DFT results

## CsRbFe2O4 (I-4)
r²SCAN results
net spin moment: 0.00 μ_B/atom

## orthorhombic Ba$_{2}$ZnAs$_{2}$ (Ibam)
r2SCANh results
net spin moment: 0.00 μ_B/atom

## orthorhombic TiTaO$_{4}$ (Cmmm)
PBE results
net spin moment: 0.13 μ_B/atom

## tetragonal Cs$_{4}$Au$_{2}$O (I$\bar{4}$2m)
r2SCAN+rVV10 results
net spin moment: 0.00 μ_B/atom

## Sr2LuTaN4 (P2/m)
HSE06 results
net spin moment: 0.00 μ_B/atom

## hexagonal PaBeGa (P6$_{3}$/mmc)
r²SCAN results
net spin moment: 0.00 μ_B/atom

## tetragonal Ac$_{2}$O$_{2}$Se (I4/mmm)
PBE results
net spin moment: 0.00 μ_B/atom

## LiV3O4 (Pmmm)
r2SCAN+U results
net spin moment: 0.00 μ_B/atom

## LiH2PO4·H2O (C2)
r2SCAN+D4 results
net spin moment: 0.00 μ_B/atom

## monoclinic Na$_{2}$MgMnSe$_{4}$ (C2/m)
r²SCAN results
net spin moment: 0.38 μ_B/atom

## monoclinic Cr$_{3}$F$_{7}$ (P2/c)
r2SCAN+U results
net spin moment: 0.00 μ_B/atom

## tetragonal Cs$_{3}$VF$_{6}$ (I4/m)
r2SCAN+rVV10 results
net spin moment: 0.20 μ_B/atom

## SrCu2ZnO4 (I4mm)
r²SCAN results
net spin moment: 0.00 μ_B/atom

## orthorhombic GaCrVO$_{4}$ (Imma)
r2SCAN+U results
net spin moment: 0.00 μ_B/atom

## tetragonal Cu$_{2}$BeBr$_{4}$ (I$\bar{4}$2m)
r²SCAN results
net spin moment: 0.00 μ_B/atom

## Li2BaCl4 (I-42m)
r2SCAN+rVV10 results
net spin moment: 0.00 μ_B/atom